Q: What does LDA give for AlBAs₂ in R3m (-1.5% uniaxial strain along [0001]) (remark: without LO-TO splitting)?
A: The highest zone-center phonon is 654 cm⁻¹.

Q: What does PBE+D3(BJ) give for SnPtS₃Se in P3m1 (+0.8% biaxial strain in the (0001) plane)?
A: The lattice constant a is 3.674 Å, the lattice constant c is 10.92 Å, the density is 6.361 g/cm³, the mean distance to the nearest neighbour is 2.518 Å, the shortest distance from Pt to its first shell of neighbours is 2.417 Å and the longest distance from Pt to its first shell of neighbours is 2.422 Å.

Task: estimate the PET-OMat-S (machine-learned potential) result for In2PSb in P3m1.
Answer: volume 31.4 Å³ per atom

Task: estimate the PET-MAD-S 1.6 (machine-learned potential) result for GaAl₂H₉ in P3̄m1.
Answer: bulk modulus 61 GPa

Task: estimate the HSE06@PBE result for SnF₄ in I4/mmm (+1.6% biaxial strain in the (001) plane, other dimensions held).
Answer: calculated band gap 5.50 eV

Q: What does SevenNet-0 (machine-learned potential) give for Zn₂SSe in P3m1 (-3.6% biaxial strain in the (0001) plane)?
A: The volume is 20.9 Å³ per atom.

Task: estimate the SCAN result for Fe₃Co₆GeSi₂ in P3̄m1.
Answer: magnetic moment 1.50 μB per atom

Q: What does PET-OMAD-S+D3(BJ) (machine-learned potential) give for SnHfS₄ in P3̄m1 (on the lattice of SnPtS4) (remark: doubtful: it relaxed to a cell whose proportions differ from the given one's by over 8%)?
A: The lowest optical phonon at the zone centre (negative if imaginary) is 66.53 cm⁻¹.

Q: What does LDA give for a sheet of InB2N3 (+3% uniaxial strain in its plane, at right angles to a shortest lattice vector, other dimensions held)?
A: The calculated smallest direct gap is 3.178 eV.

Task: estimate the GGA-PBE result for ScInN₂ in R3̄m.
Answer: hole mass (harmonic mean over directions) 0.427 m_e

Task: estimate the LDA result for Ni₃Si in Pm3̄m (remark: doubtful).
Answer: density of states within about 0.2 eV of the Fermi level 0.444 states/eV per atom

Task: estimate the PET-MAD-S 1.6 (machine-learned potential) result for Sr₂ZrNbO₆ in P4/mmm (at 6 GPa).
Answer: volume 13.3 Å³ per atom

Task: estimate the GGA-PBEsol result for PdCoOS in R3m (-2.4% uniaxial strain along [0001]).
Answer: energy relative to the unstrained cell 8.844 meV/atom and uniaxial stress, positive in tension -9.532 GPa

Task: estimate the r²SCAN result for Rb₃CrF₇ in P4/mbm.
Answer: magnetic moment 0.18 μB per atom

Task: estimate the r²SCAN+rVV10 result for PdTaNbSe6 in Cm (-0.75% biaxial strain in the (001) plane).
Answer: longest distance from Ta to its first shell of neighbours 2.734 Å and strain normal to the (001) plane 0.256 %

Q: What does HSE06@PBE give for HfSn₃O₈ in I4̄2m?
A: The calculated band gap is 3.39 eV.